Calculated properties

PBEsol on HSE06 geometries gives the Ca-Ga pair (Ca_Ga–Ga_i) in beta-Ga2O3 in C2/m, #12 (charge +1, spin 1/2, on the Ga site with 6 O at a mean 2.00 Å, about C1 symmetry, nucleus: Ga with 4 O at 1.82 to 2.12 Å and 1 Ga at 2.47 Å, part of the defect and with the most spin) (remark: this charge is never the stable one; the isotropic part lacks core polarization) a gallium-69 contact hyperfine constant of 1800 MHz and an axial hyperfine coupling constant b of ⁶⁹Ga (with A∥ = a + 2b) of 52.7 MHz.
PBEsol ΔSCF on r2SCAN geometries gives the B-Li pair (B_Ga–Li_Ga) in α-GaN (charge -2, atom: B with 4 N at 1.55 to 1.71 Å, part of the defect) (remark: such values missed their lab check, which had only other elements) a B 1s XPS chemical shift vs. B on the Ga site (q = 0) of -0.99 eV.
r²SCAN predicts that Al1 Ti1 in P4/mmm, #123 (L1_0 phase compressed along [001] with lateral and shear stresses relaxed) (remark: past the first instability in r2SCAN) has a relative volume change at 12% compressive strain of -2.9 % and a relative volume change at 14% compressive strain of -2.8 %.
LAK on r2SCAN geometries predicts that a Zn atom (bonded to 4 O; 3.76 Å from the defect) at an O vacancy (charge +2; the missing O was bonded to 1 Ga and 2 Zn; nearest metals Zn at 2.3 Å, Zn at 2.6 Å, Ga at 2.9 Å, Zn at 3.1 Å and Zn at 3.1 Å) in a-Ga-Zn-O (cation ratio Ga:Zn = 1:2) (remark: such values missed their lab check; a learned potential made the glass) has a C_Q(⁶⁷Zn) of -24.0 MHz.
r²SCAN predicts that migration of the Cr interstitial in rhombohedral LaAlO3 (path: the lowest for long-range travel, charge +2) (remark: rough, as the host's stress is far from linear; a rival form or path lies close; the supercell may bias an open shell's anisotropy; not checked against measurements) has a strain derivative of the migration barrier for biaxial strain in the (001) plane (tensile positive) of -271 meV/%, a (∂Em/∂ε)_min over orientations, uniaxial stress along [100], tension positive of -368 meV/% and a max. dE_m/dε over orientations (uniaxial stress ∥ [100], tensile ε > 0) of 93 meV/%.
r2SCAN-D4//ωB97X-D3(BJ) gives the homogeneous gas-phase protolytic reaction between WCl3F2 and HF producing WCl2F3 and HCl (remark: the same calculation in ωB97M-V missed its lab check on transition metals' reaction enthalpies; strong spin-orbit coupling is left out) a molar reaction enthalpy ΔrH at T = 298 K of -8.8 kJ mol⁻¹.
r2SCAN+rVV10//rev-vdW-DF2 predicts that the reaction Hf(N(CH3)2)2(NH2)(Cp)* → Hf(N(CH3)2)2Cp(NH)* + H* on Hf/N-terminated HfN(100) (remark: the same calculation in rev-vdW-DF2 missed its lab check; the barrier may be too low, as DFT didn't follow the whole path) has an activation barrier relative to the adsorbed reactant of 0.90 eV.
PBEsol ΔSCF on r2SCAN+rVV10 geometries predicts that an N atom (in C2H5N; bonded to 2 C, and to 2 Rh of the surface) of the adsorbed product of the step NMe2* → MeN=CH2* + H* (earlier: NMe2 is adsorbed alone) on uncovered (111) face of rhodium (adsorbate coverage of 1.01 per nm²) (remark: not checked against measurements; the product may have lower forms) has a core-level N 1s binding-energy shift (relative to N bonded to H and 2 C in gaseous HNMe2, after adding the adsorbate-free surface's work function) of -1.15 eV.